{"compound": "A-site-ordered perovskite SmCu₃Mn₄O₁₂", "method": "DFT (r2SCAN)", "volumetric mass density [g/cc]": 6.55, "energy above the lowest-energy combination of other phases [meV per atom]": -4, "DOS at E_F [per eV per atom]": 0.20}
{"compound": "ScHf4N4", "space_group": "I4/m", "method": "DFT (r2SCAN)", "G [GPa]": 140, "Young modulus [GPa]": 347}
{"compound": "Na2AgIn3", "space_group": "Pmm2", "method": "r²SCAN+rVV10", "volumetric mass density [g/cc]": 5.83, "energy above the lowest-energy combination of other phases [meV per atom]": 50, "energy of cohesion [eV/atom]": 2.38, "DOS at E_F [per eV per atom]": 0.33}
{"compound": "LiRhGe₄", "space_group": "I4/mcm", "system": "(103) facet", "method": "r²SCAN+rVV10", "work function Φ [eV]": 3.99}
{"compound": "Ru₂MoAl", "space_group": "Fm-3m", "method": "DFT (r2SCAN)", "enthalpy of formation [eV/atom]": -0.35}
{"compound": "Ag₂HgSnSeS₃", "space_group": "Cm", "system": "(001) facet", "method": "r²SCAN+rVV10", "E_surf [J/m²]": 0.38}
{"compound": "Ag₈Zn₃Sc₄VF₂₈", "space_group": "P-1", "method": "DFT (r2SCAN)", "remark": "the magnetic order is undecided", "largest local moment [μB]": 2.03, "μ_0M [T]": 0.05, "magnetic energy difference ΔE = E_other − E_FM (lowest-energy other order) [meV per magnetic atom]": 0.0}
{"compound": "Sc₅Ge₄", "space_group": "Pnma", "system": "(010) facet", "method": "r²SCAN+rVV10", "work function Φ [eV]": 4.94}